Simulation summary

Calculations on MgZrMn4 (#216) with DFT-r2SCAN yield an interband part of Im ε(ω) at a photon energy of 0.5 eV of 87, an interband part of Im ε(ω) at a photon energy of 0.75 eV of 61, an interband part of Im ε(ω) at a photon energy of 1 eV of 49, an interband part of Im ε(ω) at a photon energy of 1.25 eV of 32, an interband part of Im ε(ω) at a photon energy of 1.5 eV of 29 and an interband part of Im ε(ω) at a photon energy of 2 eV of 22.

Calculations on WNi5Cu2 (#139) with DFT-r2SCAN yield an interband part of Im ε(ω) at a photon energy of 0.5 eV of 46, an interband part of Im ε(ω) at a photon energy of 0.75 eV of 48, an interband part of Im ε(ω) at a photon energy of 1 eV of 63, an interband part of Im ε(ω) at a photon energy of 1.25 eV of 56, an interband part of Im ε(ω) at a photon energy of 1.5 eV of 49 and an interband part of Im ε(ω) at a photon energy of 2 eV of 37.

With DFT-r2SCAN, we obtain for MgPdAl3 (#62) an interband part of Im ε(ω) at a photon energy of 3 eV of 14 and an interband part of Im ε(ω) at a photon energy of 5 eV of 4.2.

Calculations on CaZr4Rh5 (#123) with DFT-r2SCAN yield an interband part of Im ε(ω) at a photon energy of 3 eV of 12 and an interband part of Im ε(ω) at a photon energy of 5 eV of 11.

Calculations on C6H8FeN10O2S2 (#15) with r2SCAN+rVV10 yield an interband part of Im ε(ω) at a photon energy of 3 eV of 0.64 and an interband part of Im ε(ω) at a photon energy of 5 eV of 0.59.

With DFT-r2SCAN, we obtain for ScZr6Rh2 (#12) an interband part of Im ε(ω) at a photon energy of 3 eV of 14 and an interband part of Im ε(ω) at a photon energy of 5 eV of 10.

Calculations on Ta3WRu2 (#74) with DFT-r2SCAN yield an interband part of Im ε(ω) at a photon energy of 3 eV of 25 and an interband part of Im ε(ω) at a photon energy of 5 eV of 16.

Calculations on CaPtZn3 (#63) with DFT-r2SCAN yield an interband part of Im ε(ω) at a photon energy of 0.5 eV of 93, an interband part of Im ε(ω) at a photon energy of 0.75 eV of 66, an interband part of Im ε(ω) at a photon energy of 1 eV of 53, an interband part of Im ε(ω) at a photon energy of 1.25 eV of 37, an interband part of Im ε(ω) at a photon energy of 1.5 eV of 26 and an interband part of Im ε(ω) at a photon energy of 2 eV of 15.